Ag_W at the (112)[1-10] symmetric tilt grain boundary in C11b WSi2, solute at the W site with the most free volume, 1 atom per 0.82 nm² by DFT (r2SCAN) (remark: not checked against measurements) → ΔE_seg from a substitutional site in bulk WSi2 (negative = attractive) -1.00 eV
P on the Si site at the coincidence interface between tetragonal WSi2(110) and N-terminated TiN(111), substituting for Si on the interface plane, one solute atom per 0.71 nm², matched at 4:9 surface cells, rotated by 0.2°, TiN strained by 1.2% and 0.4% by DFT (r2SCAN) (remark: not checked against measurements; an idealized interface, with no sites tried inside the TiN) → ΔE_seg from a substitutional site in bulk WSi2 (negative = attractive) -0.43 eV